Calculated properties

AlH(CH3)F/Al3Ta(110) (Al-terminated) by rev-vdW-DF2 => Al-F bond length within the adsorbate 1.87 Å, Al-H bond length within the adsorbate 1.81 Å